Calculated properties

Within HSE12s, HfPtS3Te [P3m1] is found to have a calculated min. direct gap of 1.561 eV and a median of the optical transition energies of 3.674 eV. InSbS2 [P4/mmm] was studied in PBEsol, where its ΔEf equals -0.2 eV/atom.